First-principles data

crystal, space group, system, functional, remark, result
orthorhombic NpPt(010) surface, "Cmcm, orthorhombic", "top layer Np, then Pt", r²SCAN, -, local magnetic moment of the topmost Np atoms 3.77 μB
orthorhombic Zr3Mn2Ga6, "Pmmn, orthorhombic", "neutral vacant Zr site (VZr), site 2a at 0.25 0.25 0.23, Zr-rich", r²SCAN, -, formation energy before geometry optimization 3.09 eV; change in total magnetic moment 0.0 μB
tetragonal MgHgSn2P4, "I-4, tetragonal", H interstitial defect (H(i)), HSE06, further charges may be stable, E(+/-) - E_VBM 1.32 eV; E_CBM - E(+/-) 0.03 eV
HfO2, Pca21, vacancy of O next to interstitial H, r²SCAN, -, metastable E(3+/2+) - E_VBM 2.90 eV; metastable E(-/2-) - E_VBM 4.73 eV; metastable E(2-/3-) - E_VBM 4.64 eV
Cu2ZnSnS4, I-42m, "(101) surface, ending in half a plane of Zn over S, from the bulk band edges", HSE06, -, EA 4.50 eV
Ta2GaC, R3m, "(0001) surface, ending in Ta over C and, on the other side, ending in Ga over Ta and C", r²SCAN, -, mean E_surf 2.53 J/m^2; mean direction-averaged surface stress (tensile positive) 1.1 N/m
monoclinic sodium zinc orthophosphate, "P21/c, monoclinic", native Na interstitial (Na(i)), DD-RSH-CAM, further charges may be stable, E(+/0) - E_VBM 8.48 eV; E_CBM - E(+/0) 0.52 eV
cubic tripotassium antimonide, "Fm-3m, cubic", -, r²SCAN+rVV10 with HSE06 band edges, -, depth of the n-type pinning level below E_C 0.42 eV